First-principles data

crystal	symmetry	case	functional	net moment [μB per atom]
CsAuMnTe2	Cmme	spins up-up-down	SOGGA11	0.33
tetragonal HfTiIr₂Co₂Ga₂	P4̄m2	lattice fixed to that of HfMnIr₂Co₂Ga₂	mBEEF	0.25
HfMnAg	I4mm	-	LDA	0.79
tetragonal Mn₂Fe₅In	I4/mmm	-	PBEsol+SOC	1.46